First-principles data

Compound, Case, Functional, Peak power factor with electrons at 900 K for 10 fs [μW/(cm K²)], Peak power factor with electrons at 900 K for 10 fs along the best axis [μW/(cm K²)], Ratio of the best axis's peak power factor with electrons at 900 K to the worst axis's at that doping, Seebeck coefficient with 10²¹ holes per cm³ at 900 K from the bands alone [μV/K], Conductivity mass with 10²¹ holes per cm³ at 900 K [mₑ], Complexity factor with 10²¹ holes per cm³ at 900 K
rutile GeO₂, "temperature: 900, bands: hse06, doping: 21", "Boltzmann transport at a constant relaxation time (r2SCAN's bands fitted to HSE06's, with spin-orbit coupling)", 11.0, 13.0, 1.3, 127, 1.81, 0.8